| formula | system | functional | remark | E_int at R = 1.1 Å [eV] | E_int at R = 1.2 Å [eV] | E_int at R = 1.3 Å [eV] | E_int at R = 1.4 Å [eV] | E_int at R = 1.5 Å [eV] | E_int at R = 1.6 Å [eV] |
|---|---|---|---|---|---|---|---|---|---|
| pair of neutral Lu and Re atoms in vacuum | state: lowest found, energy reference: free atoms | scalar-relativistic r2SCAN | not checked against measurements; lacks spin-orbit coupling, which matters here | 152.4 | 91.53 | 54.69 | 32.15 | 18.43 | 10.29 |